Computed values

Q: What does HSE06 + spin-orbit coupling give for holes in the valence band of Ga2InAg3Se6 (space group I-4, no. 82)?
A: The thermoelectric power at 600 K and a carrier density of 1e+18 cm⁻³ is 574 μV/K, the thermoelectric power at 600 K and a carrier density of 1e+19 cm⁻³ is 379 μV/K, the thermoelectric power at 600 K and a carrier density of 1e+20 cm⁻³ is 203 μV/K and the thermoelectric power at 600 K and a carrier density of 1e+21 cm⁻³ is 80 μV/K.

Task: estimate the PBEsol on HSE06 bands result for negative charge carriers (e⁻) in 2H-CuYO2 (space group P6_3/mmc, no. 194).
Answer: carrier drift mobility (300 K) 36 cm²/(V s), weighted mobility μw at room temperature 85 cm²/(V s), diffusion constant at room temperature 0.93 cm²/s, momentum relaxation time at room temperature 16 fs, acoustic phonon contribution to resistivity (to the nearest 5%) 10 and conductivity effective mass at room temperature 0.79 m_e

Task: estimate the DFT (r2SCAN) result for Zn3Cu3Rh2 (space group Pmmm, no. 47).
Answer: phonon energy at which the cumulative resistivity at 77 K reaches 50% of its total 13 meV

Q: What does r2SCAN+rVV10 give for NiP2S6 (space group C2, no. 5) (absolute temperature 600 K)?
A: The median speed of heat-carrying phonons along the lowest-κ direction is 1.8 km/s and the median relaxation time τ of the heat carriers in the most thermally resistive direction is 19 ps.